Simulation summary

[optB88-vdW//rev-vdW-DF2] elementary step C2H2* → CHC* + H* on RuSi(110) (CsCl structure, Ru/Si termination) precovered with 14.4 Si nm⁻², surface cell area 0.97 nm² (remark: the same calculation in rev-vdW-DF2 missed its lab check on clean surfaces' barriers; the barrier may be too high, as the path starts above the reactants' lowest state; the surface itself rearranges; the barrier may be too low, as DFT didn't follow the whole path): energy of the transition state relative to the gas-phase reactant = -0.46 eV, energy of the transition state less that on the clean surface, both relative to the gas = 0.03 eV
[DD-PBE0 on HSE06 geometries] hexagonal gallium nitride, pair made of a F interstitial and a Mn atom occupying a Ga lattice site (F_i–Mn_Ga), charge +2, spin 1/2, about Cs symmetry, nucleus: Ga with 4 N at 1.93 to 1.99 Å, 3.19 Å from the atom with the most spin, mean of 2 alike (remark: may be spin-contaminated; the isotropic part lacks core polarization): isotropic ⁶⁹Ga hyperfine coupling a = 47.3 MHz, axial ⁶⁹Ga hyperfine coupling b (A∥ = a + 2b) = 4.00 MHz
[r2SCAN+rVV10//rev-vdW-DF2] the reaction AlH(CH3)2* → AlH(CH3)* + CH3* on Al/Ni-terminated NiAl(110) precovered with 2.4 dmap per nm², 1.64 nm² cell, dmap: 1-dimethylamino-2-propoxide (remark: the same calculation in rev-vdW-DF2 missed its lab check on clean surfaces' barriers; the layer rearranges into a lower form than its reference; the layer has a lower arrangement that the search missed): reverse activation barrier from the separately adsorbed products = 1.23 eV
[rev-vdW-DF2] bond scission of adsorbed CH2CHCHCH2 that gives CH2CHCHCH* and H* on iridium (100) (remark: this method missed its lab check): activation barrier from the adsorbed reactant = 0.37 eV, energy of the transition state relative to the gas-phase reactant = -2.68 eV
[transition-state theory on r2SCAN+rVV10] phosphosilicate glass (PSG) with P:Si = 1:8 (Si32P4O74 model), reaction P-O + HBr → P-Br + H-O of one molecule with one P-O bond, at a representative 1.54 Å P–O bond, attacked P coordinated by 4 O, leaving O by 1 P and 1 Si, P–O–Si angle 157° (remark: not checked against measurements; the glass is a bond-switching model; rough, as the saddle's unstable mode wasn't resolved; no tunnelling or back reaction): log10 of the prefactor in s⁻¹ (including the zero-point term, 25 °C) = 10.7, log10 of the rate constant in s⁻¹ (once the molecule is beside the bond, 400 °C) = -7.6, log10 of the rate per bond in s⁻¹ (in equilibrium with the gas at 1 bar, 400 °C) = -11.2, log10 of the prefactor in s⁻¹ (including the zero-point term, 400 °C) = 11.0, log10 of the rate constant in s⁻¹ (once the molecule is beside the bond, 900 °C) = 0.4, log10 of the rate per bond in s⁻¹ (in equilibrium with the gas at 1 bar, 900 °C) = -4.2
[r2SCAN ΔSCF on r2SCAN+rVV10 geometries] a-InGaZnO4 (6.9 OH/nm²), surface Ga atom (bonded to 3 O, and to N of the adsorbate; 1.4 Å below the adsorbate-free surface's top heavy atom) beside the adsorbed product of the step O-H* + O-Hf(NEtMe)3* → (O)2Hf(NEtMe)2* + HNEtMe (earlier: Hf(NEtMe)4 binds at O-H and loses NEtMe as HNEtMe), adsorbed at an areal density of 0.86/nm² (remark: its lab check passed, but had no case like this; one small patch, and a learned potential made the glass; the surface is metastable, as it has a lower form; its calibration, in a metal, may not carry over; the product may have lower forms): core-level Ga 2p3/2 binding energy (from the vacuum level of the adsorbate-free surface, calibrated to one measured line) = 1122.69 eV
[HSE06] cubic yttrium oxide, Ca atom occupying an Y lattice site (Ca_Y), lattice site of multiplicity 8 and Wyckoff letter a, bonded to 6 O, bond lengths averaging 2.28 Å (remark: the host's gap may be too narrow; not checked against measurements): transition level above valence band (+1/-1) = 0.83 eV, transition level below conduction band (+1/-1) = 4.83 eV
[r2SCAN+rVV10] amorphous SiO2 with a surface OH density of 4.1 nm⁻², gain peak (mostly the O-H stretch of OH bonded to Hf) in the infrared difference spectrum (after less before, reacting groups only, field normal to the surface, 20 cm-1 line width) of the step (O)2Hf(NEtMe)2* + H2O → (O)2Hf(NEtMe)(OH)* + HNEtMe (earlier: Hf(NEtMe)4 binds at O-H and loses NEtMe as HNEtMe, then the grafted group loses NEtMe as HNEtMe to another O-H), cell area 1.5 nm² (remark: such values missed their lab check in r2SCAN+rVV10; one small patch, and a learned potential made the glass; the product may have lower forms): harmonic wavenumber = 3909 cm-1